Calculated properties

According to PBE, Ag5Pb2O6 (space group P-31m) (-3.6% uniaxial strain along [0001], other dimensions held) has a mean nearest-neighbour (NN) spacing of 2.149 Å, a distance from silver to the closest atom in its first coordination shell of 2.093 Å and a longest Ag bond length in the first coordination shell of 2.288 Å. At the PBE+U level, monoclinic rubidium aluminum vanadium oxide (RbAlVO4) (space group No. 8) shows a highest spin moment of any atom of 0.950 μ_B. According to PET-MAD-S 1.6 (machine-learned potential), hexagonal-diamond Ge (space group P63/mmc) (-1.2% biaxial strain in the (0001) plane) has a wavenumber of the lowest-lying optical phonon at the Brillouin zone centre (negative if imaginary) of 62.59 cm-1. At the WC level, monoclinic magnesium zinc oxide (MgZn7O8) (space group No. 6) shows an electron effective mass of 0.17 m0.